First-principles data

crystal & symmetry & case & method & nanoparticle formation energy ΔEf at a size of 5 nm, using slab models relaxed only with a machine-learned interatomic potential [eV atom⁻¹] \\
\hline
Hf5BN3 & P3m1 & face: (1 0 4) & r2SCAN, with faces that a learned potential relaxed and DFT didn't & -1.226 \\
Fe8SnSe18 & C2/c & - & PBEsol, with faces that a learned potential relaxed and DFT didn't & -0.305 \\
Sr17O16(O2) & P-6m2 & - & r2SCAN, with faces that a learned potential relaxed and DFT didn't & -2.620 \\
hexagonal InGaO3 & P6_3/mmc & - & PBEsol, with faces that a learned potential relaxed and DFT didn't & -1.653 \\
Sn2NbO4 & P4_2/m & - & r2SCAN, with faces that a learned potential relaxed and DFT didn't & -1.871 \\
Ga2Ti4O9 & C2/c & - & r2SCAN, with faces that a learned potential relaxed and DFT didn't & -2.724 \\
Zr2RuSb2 & Pn-3m & - & r2SCAN, with faces that a learned potential relaxed and DFT didn't & -0.250 \\
CaSc3SiAs & P4/nmm & - & r2SCAN, with faces that a learned potential relaxed and DFT didn't & -0.698 \\
KCo2O4 & Pmmn & - & r2SCAN+U, with faces that a learned potential relaxed and DFT didn't & -1.242 \\
Zr2O3 & P-4m2 & - & r2SCAN, with faces that a learned potential relaxed and DFT didn't & -3.220 \\
Sr10V6O25 & P-6 & - & r2SCAN, with faces that a learned potential relaxed and DFT didn't & -3.001 \\
BaSr4Be2TiN6 & P4/nmm & - & PBEsol, with faces that a learned potential relaxed and DFT didn't & -0.911 \\
Pb3O4 & P4_2/mbc & face: (0 0 1) & r2SCAN, with faces that a learned potential relaxed and DFT didn't & -1.082 \\
CsTi3Sb3 & C2/m & - & r2SCAN+rVV10, with faces that a learned potential relaxed and DFT didn't & -0.463 \\
CaNi3O6 & P6_3/m & - & r2SCAN+U, with faces that a learned potential relaxed and DFT didn't & -1.309 \\
Hf3CoCu3Si2 & P-62m & face: (0 0 1) & r2SCAN+rVV10, with faces that a learned potential relaxed and DFT didn't & -0.217 \\